DFT results

Crystal, Case, Method, Remark, Result
pristine monoclinic ZrO2(-111) slab after adding 3.0 HBr per nm² as adsorbate, 1.33 nm² supercell, r2SCAN+rVV10, "a rebuilt layer, which a real surface needn't reach", mean Bader charge (added H bonded to 1 O) 0.61 e; mean H-O bond length (added H bonded to 1 O) 0.971 Å
zinc blende GaSb, "substitutional Zn on the Ga site (ZnGa), defects of charge -1 at 1 × 10²⁰ cm⁻³, no scattering by free electrons or holes", r2SCAN + T-matrix and Boltzmann transport, this method missed its lab check on dopants that give free carriers, mean phonon-defect scattering rate from the mass change alone (0.5 THz) 7.4e-05 ns⁻¹; mean phonon-defect scattering rate from the mass change alone (1 THz) 0.0018 ns⁻¹; mean phonon-defect scattering rate from the mass change alone (1.5 THz) 0.029 ns⁻¹; mean phonon-defect scattering rate from the mass change alone (2 THz) 0.095 ns⁻¹; mean phonon-defect scattering rate from the mass change alone (3 THz) 0.010 ns⁻¹
polar o-Hf0.5Zr0.5O2 with 6.25% of the cations replaced by Er and 1.56% of the O sites left vacant as compensation, "(001) layer strained biaxially by 0%, random alloy modelled by a single Hf15Zr15Er2O63 SQS, no domain walls, long axis as 1 and polarization direction as 3, fluorite taken as the nonpolar reference", r2SCAN+rVV10, -, clamped-ion piezoelectric constant e33 0.60 C/m²; internal-strain part of the piezoelectric constant e33 -2.00 C/m²; clamped-ion elastic constant C33 430 GPa
Na adatom defect in free-standing monolayer MoS2 (2H phase), -, r2SCAN+rVV10, -, most stable charge with Fermi level in mid gap 1 e
"amorphous Si2N2O with 1.7 NH2, 3.4 OH and 3.4 NH per nm²", "band of the bend of NH bonded to two Si (mixed with the antisymmetric Si-N stretch of NH bonded to two Si; 4 modes per cell), 1.2 nm² cell", DFT-PBEsol, "such values missed their lab check in r2SCAN+rVV10; one small patch, and a learned potential made the glass", harmonic wavenumber (intensity-weighted mean) 1118 cm-1
c-Si, "Al–vacancy defect pair (AlSi–VSi), spin-polarized, total moment 1 μB at charge state 0 and 2 μB at charge state -1", DFT-HSE06, the spin is unsure, mass-weighted displacement ΔQ between the charge states (0/-1) 2.14 amu^½ Å; largest displacement of an atom between the charge states (0/-1) 0.28 Å
the reaction CCCCC* → CCCC* + C* on Al/Sc-terminated Al3Sc(111), -, r2SCAN+rVV10//rev-vdW-DF2, not checked against measurements; an adsorbed atom has sunk below the surface, reaction energy (each species adsorbed separately) -0.07 eV
amorphous Ga-Zn mixed oxide with a molar Ga-to-Zn ratio of 1:5, "Zn atom (bonded to 4 O; 2.47 Å from the defect) at interstitial H (charge +1; as a hydroxyl; nearest metals Zn at 2.3 Å, Zn at 2.4 Å, Zn at 2.5 Å, Zn at 2.7 Å and Zn at 3.0 Å)", LAK on r2SCAN geometries, such values missed their lab check; a learned potential made the glass, quadrupole coupling C_Q of ⁶⁷Zn 24.3 MHz
H absorbed interstitially just under the Si-terminated (111) surface of TiSi2 (C54), "axes a < b < c, 1.5 H atoms/nm², most stable site up to 2.15 Å deep", rev-vdW-DF2, the clean surface is partly reconstructed, height of H above the clean surface's top atoms -1.46 Å; distance from H to the nearest Si 1.77 Å; distance from H to the nearest Ti 1.83 Å; Bader charge of H -0.63 e
an α-In2Se3-type monolayer of In2Se3, "at -2% biaxial strain, uniform polarization reversal at fixed lattice", r2SCAN+rVV10, not checked against measurements; rough, barrier out of a deeper well on the path 60 meV per 5-atom cell
zinc blende AsGa, "Fe interstitial (Fe_i), defect charge +1, spin moment 3 μB, concentration 1·10²⁰ cm⁻³, neglecting scattering by free electrons and holes", PBEsol (partly with r2SCAN force constants) + T-matrix and Boltzmann transport, "the same calculation in r2SCAN missed its lab check on dopants that give free carriers; the defect's scattering is probably a little low; leaves out scattering by the defect's spin or reorientation; rough, as an atom is too loosely held to be harmonic; sensitive to a small gap between the defect's levels", mean phonon-defect scattering rate (0.5 THz) 0.94 ns⁻¹; mean phonon-defect scattering rate (1 THz) 20 ns⁻¹; mean phonon-defect scattering rate (1.5 THz) 56 ns⁻¹; mean phonon-defect scattering rate (2 THz) 49 ns⁻¹; mean phonon-defect scattering rate (3 THz) 61 ns⁻¹; mean phonon-defect scattering rate (4 THz) 24 ns⁻¹
"Ir(111), with a quarter layer of O in fcc hollows (2×2)", "surface Ir atom (bonded to 9 Ir, and to 2 C of the adsorbate; 1.1 Å below the adsorbate-free surface's top heavy atom; one of 2 alike) beside the adsorbed product of the step RuCp2 → Ru(C5H5)* + C5H5*, coverage 0.98 per nm²", r2SCAN+rVV10, the product may have lower forms, shortest bond length Ir-Ir 2.68 Å; longest bond length Ir-Ir 2.81 Å; shortest bond length Ir-C (to the adsorbate) 2.19 Å; longest bond length Ir-C (to the adsorbate) 2.22 Å
the gas-phase dissociation i-C3F7I⁻ → CF3CICF3 + F⁻, parent molecule: heptafluoro-2-iodopropane, ωB97M-V//ωB97X-D3(BJ), not checked against measurements, dissociation energy at 0 K 2.90 eV
beta-N4Si3, "substitutional La on the Si site (LaSi), q = -1, La displaced from the lattice site on relaxation, similar to a vacancy–interstitial complex", DFT-r2SCAN, -, on-site force constant of La (softest direction) 9.2 eV/Å²; on-site force constant of La (intermediate direction) 14.8 eV/Å²; on-site force constant of La (stiffest direction) 28.1 eV/Å²
the reaction 2 Ni(Me-amd)2(g) + 1/2 Si2H6(g) → Ni2Si(s) + 4 CH3CHNCH3(g) + 4 HCN(g) + 7/2 H2(g), "Me-amd: N,N'-dimethylacetamidinate", ωB97M(2) with measured sublimation enthalpies and rev-vdW-DF2's formation energy of the solid, the same calculation in ωB97M-V missed its lab check, reaction enthalpy at 298 K 3.41 eV
reaction Al(Me-amd)* → Al* + Me-amd* on Ru(10-11), "Me-amd: N,N'-dimethylacetamidinate", harmonic transition-state theory on rev-vdW-DF2, this method missed its lab check on barriers, "log10 of the forward rate constant in s⁻¹ (200 °C) 5.5; log10 of the forward rate constant in s⁻¹ (300 °C) 7.0; log10 of the forward rate constant in s⁻¹ (400 °C) 8.1; log10 of the backward rate constant in s⁻¹ (300 °C, per site at unit coverages) 5.2"
molecule of O2 occupying an interstice of a low-density amorphous InGaZnO4 network (mass density 5.24 g/cm³), "next to a void, where at charge 0 it settles as triplet-state O2, both O atoms lacking metal bonds, Fermi level at the bottom of the conduction band, O2 gas as the reference state", DFT-r2SCAN, "a learned potential made the glass; not checked against measurements, and a related check on crystals missed; without dispersion; one site in one model; includes a lasting rearrangement of the glass", formation energy (charge -1) -0.60 eV; formation energy (charge -2) -0.78 eV
the gas-phase reaction SiI3OCH3 → SiIOCH3 + I2, -, r2SCAN+rVV10//PBE0-D3(BJ), the same calculation in ωB97M-V missed its lab check on main-group barriers; the saddle lies below the separated products, activation enthalpy at 298 K (one step) 265.0 kJ/mol
amorphous 1:2:1 indium-gallium-zinc oxide, "Zn atom (neighbours O at 1.94, 1.97, 2.00, 2.17 and 2.35 Å; nearest metal Zn at 2.89 Å; 2.35 Å from the defect) at interstitial H (charge 0; as unbonded H; nearest metals Zn at 2.3 Å, Ga at 2.5 Å, Zn at 2.7 Å, Ga at 2.7 Å and In at 2.7 Å)", LAK on r2SCAN geometries, a learned potential made the glass; this form is never the stable one in HSE06, net s spin on the atom (in its PAW sphere) -0.005 electrons; net p spin on the atom (in its PAW sphere) -0.004 electrons; net d spin on the atom (in its PAW sphere) 0.004 electrons
HfF4(100) facet, "reaction Hf(NMe2)* + F* + Ga(NMe2)3(g) → Hf(NMe2)2* + GaF(NMe2)2(g) at a top Hf atom (originally bonded to 6 F), 1.52 nm² supercell", ωB97M-V//r2SCAN+rVV10, not checked against measurements; a state may be metastable, reaction energy of the ligand's uptake 0.22 eV
wurtzite ZnO:Ge with 4.17% cation-site substitution and 4.17% of cation sites vacant for charge compensation, "cell and ions relaxed to zero stress, single Zn44Ge2O48 SQS cell", DFT-PBEsol, "not checked against measurements; the gap is narrow, which makes responses unsure", static permittivity perpendicular to c (at fixed strain) 10.07; static permittivity along c (at fixed strain) 11.62
a parallel bilayer of InSe in AbbA BccB stacking, "sites lettered from the bottom, anions in capitals", HSE06-D3(BJ) on r2SCAN+rVV10 geometries, not checked against measurements, electrostatic potential step (vacuum above minus below) 0.3 mV
clean Mo(110), "bis(ethylcyclopentadienyl)ruthenium adsorbed, surface cell area 1.12 nm²", transition-state theory on rev-vdW-DF2//r2SCAN+rVV10, this method missed its lab check on desorption; the adsorbed molecule has a nearly broken bond, Arrhenius activation energy of molecular desorption (250 °C) 3.21 eV; log10 of the rate constant of molecular desorption in s⁻¹ (150 °C) -19.4; log10 of the rate constant of molecular desorption in s⁻¹ (250 °C) -12.1; log10 of the rate constant of molecular desorption in s⁻¹ (350 °C) -7.1; log10 of the rate constant of molecular desorption in s⁻¹ (450 °C) -3.6
F-loss channel forming CClBrI⁻ in DEA to gaseous CFClBrI, -, B2GP-PLYP-D3(BJ)//ωB97X-D3(BJ), not checked against measurements, thermochemical threshold energy at 0 K 2.07 eV